First-principles data

r2SCAN+rVV10+SOC run on GaNb₄C₂P (space group P-6m2), neutral vacant P site, 32-atom host supercell, chemical potentials taken from the elemental phases (remark: doubtful: it includes the strain energy of another functional's geometry) finished: ΔE_f = 3.01 eV
HSE06 run on GaAu₄La₂Si₃ (space group P-4m2), neutral vacant La site, 30-atom host supercell, chemical potentials taken from the elemental phases (remark: doubtful: it includes the strain energy of another functional's geometry) finished: ΔE_f = 4.88 eV
r2SCAN+D3(BJ)-ATM run on Ti₃MgC (space group Pm-3m), neutral antisite Mg on the Ti sublattice, 40-atom host supercell, chemical potentials taken from the elemental phases finished: ΔE_f = 1.31 eV
r2SCAN+SOC run on Zn₃ZrY₂ (space group P-3m1), neutral antisite Zr on the Y sublattice, 36-atom host supercell, chemical potentials taken from the elemental phases finished: ΔE_f = 0.18 eV